First-principles data

Task: estimate the r2SCAN+rVV10 result for a neutral Pb vacancy in Sr3PbTe4 (P4/mmm) (32-atom cell, from the pure elements).
Answer: E_form 2.9 eV

Task: estimate the r2SCAN result for a neutral missing S atom (VS) in trigonal Ti6CoS2 (P31m) (27-atom supercell, referenced to the pure elements).
Answer: E_form 5.2 eV

Q: What does HSE06 give for a neutral missing Zn atom (VZn) in rhombohedral SrIrNiZn (R3m) (32-atom supercell, referenced to the pure elements) (remark: doubtful: it includes the strain energy of another functional's geometry)?
A: The E_form is 1.4 eV.

Task: estimate the r2SCAN result for a neutral missing C atom (VC) in trigonal KAg3CdC6N6 (P312) (34-atom supercell, referenced to the pure elements) (remark: doubtful: it relaxed to a cell whose proportions differ from the given one's by over 8%).
Answer: E_form 3.3 eV

Q: What does vdW-DF-cx give for a neutral Al vacancy (next to 6 Al, 4 Ni and 4 Pt) in RuPtNi2Al4 (P4mm) (32-atom cell, from the pure elements) (remark: doubtful: it includes the strain energy of another functional's geometry)?
A: The E_form is 2.1 eV.

Task: estimate the r2SCAN result for a neutral native Pt interstitial (Pt_i) in tetragonal Sr2Ir3PtGa4 (P-4m2) (30-atom supercell, referenced to the pure elements).
Answer: E_form 1.4 eV

Q: What does r2SCAN+rVV10 give for a neutral Rh-on-Fe antisite in FeRhNi2 (P4/mmm) (32-atom cell, from the pure elements) (remark: doubtful: it includes the strain energy of another functional's geometry)?
A: The E_form is 0.8 eV.

Task: estimate the PBEsol result for a neutral Al-on-As antisite (site 4 of 6) in Al4As3Sb (P3m1) (64-atom cell, from the pure elements) (remark: doubtful).
Answer: E_form 3.2 eV

Task: estimate the r2SCAN+rVV10 result for a neutral Co-on-Sn antisite in Zr3CoAl3Sn2 (P31m) (27-atom cell, from the pure elements).
Answer: E_form 0.5 eV

Task: estimate the r2SCAN+D3(BJ)+SOC result for a neutral missing N atom (VN) (site 3 of 8) in monoclinic Ti3Mo4RuN8 (Cm) (32-atom supercell, referenced to the pure elements) (remark: doubtful: it includes the strain energy of another functional's geometry).
Answer: E_form 2.5 eV

Q: What does LDA give for a neutral native Y interstitial (Y_i) in hexagonal Y3InN2 (P63/mmc) (36-atom supercell, referenced to the pure elements) (remark: doubtful: it includes the strain energy of another functional's geometry)?
A: The E_form is 0.1 eV.

Task: estimate the PET-MAD-S 1.6 (machine-learned potential) result for neutral F in an interstitial position (F_i) in c-zirconium(IV) nitride (28-atom simulation cell, Zr-rich chemical potentials).
Answer: E_form 0.1 eV

Task: estimate the r2SCAN result for a neutral missing O atom (VO) (site 1 of 3) in monoclinic Ni3Se4O10Cl2 (C2/m) (38-atom supercell, referenced to the pure elements) (remark: not the ground state).
Answer: E_form 1.5 eV

Task: estimate the PET-OMAD-S (machine-learned potential) result for a neutral Pt-on-Si antisite (site 2 of 3) in Ca2RuPt3Si4 (P-4m2) (30-atom cell, from the pure elements).
Answer: E_form 1.0 eV

Q: What does optB88-vdW give for a neutral native O interstitial (O_i) in monoclinic ordered Mg2Sn0.5Si0.5O4 (C2/m) (28-atom supercell, referenced to the pure elements) (remark: doubtful: it includes the strain energy of another functional's geometry)?
A: The E_form is 1.4 eV.

Task: estimate the TM result for a neutral P vacancy in PBr5 (Pbcm) (48-atom cell, Br-rich) (remark: doubtful: it includes the strain energy of another functional's geometry).
Answer: E_form -0.4 eV

Task: estimate the PET-OMat-S (machine-learned potential) result for a neutral missing In atom (VIn) in hexagonal Co2Ni2InSb (P-6m2) (36-atom supercell, referenced to the pure elements) (remark: not the ground state).
Answer: E_form -0.1 eV

Q: What does PET-OMat-S (machine-learned potential) give for a neutral missing Cu atom (VCu) (site 3 of 4) in trigonal Cu8In3Sn (P3m1) (36-atom supercell, referenced to the pure elements)?
A: The E_form is 0.7 eV.

Task: estimate the r2SCAN+D3(BJ)-ATM result for neutral Cu in an interstitial position (Cu_i) in monoclinic ordered Mg0.4Zn0.6S0.8Te0.2 (Cm) (30-atom supercell, referenced to the pure elements).
Answer: E_form 2.0 eV

Q: What does PBEsol give for neutral B in an interstitial position (B_i) in tetragonal Zr5RhZn4 (P4/mmm) (40-atom supercell, referenced to the pure elements)?
A: The E_form is 0.0 eV.

Task: estimate the PET-MAD-S 1.6 (machine-learned potential) result for a neutral Al-on-Zr antisite (AlZr) (15-fold site) in orthorhombic Zr3AlS (Cmcm) (30-atom supercell, referenced to the pure elements).
Answer: E_form 1.9 eV

Task: estimate the TM result for a neutral B-on-As antisite (BAs) (site 2 of 2) in trigonal B3N2As (P3m1) (48-atom supercell, referenced to the pure elements) (remark: doubtful: it includes the strain energy of another functional's geometry).
Answer: E_form -3.2 eV

Task: estimate the PET-OMAD-S (machine-learned potential) result for a neutral missing Ba atom (VBa) in trigonal BaSrPt (P3m1) (27-atom supercell, referenced to the pure elements).
Answer: E_form 2.4 eV

Task: estimate the mBEEF result for a neutral missing Ga atom (VGa) (site 3 of 4) in triclinic ordered In0.5Ga0.5S0.25Se0.75 (P1) (32-atom supercell, referenced to the pure elements) (remark: doubtful: it includes the strain energy of another functional's geometry).
Answer: E_form 2.2 eV